First-principles data

| compound | symmetry | system | theory | calculated band gap [eV] |
|---|---|---|---|---|
| AlTaGe | P4/nmm | on the lattice of MgTaGe | HISS | 0.00 |